Simulation summary

* gaseous PtO3, name: platinum trioxide: G0W0@ωB97X-D3(BJ)//ωB97X-D3(BJ) (remark: not checked against measurements) ionization energy of occupied level 1, counted from the highest, degenerate levels grouped 11.5 eV, ionization energy of occupied level 2, counted from the highest, degenerate levels grouped 11.8 eV, ionization energy of occupied level 3, counted from the highest, degenerate levels grouped 12.5 eV, ionization energy of occupied level 4, counted from the highest, degenerate levels grouped 12.6 eV, ionization energy of occupied level 5, counted from the highest, degenerate levels grouped 12.9 eV, ionization energy of occupied level 6, counted from the highest, degenerate levels grouped 13.2 eV
* gaseous SiMeI, name: iodo(methyl)silicon: G0W0@ωB97X-D3(BJ)//ωB97X-D3(BJ) ionization energy of occupied level 1, counted from the highest, degenerate levels grouped 8.8 eV, ionization energy of occupied level 2, counted from the highest, degenerate levels grouped 10.0 eV, ionization energy of occupied level 3, counted from the highest, degenerate levels grouped 11.5 eV, ionization energy of occupied level 4, counted from the highest, degenerate levels grouped 14.7 eV, ionization energy of occupied level 5, counted from the highest, degenerate levels grouped 15.6 eV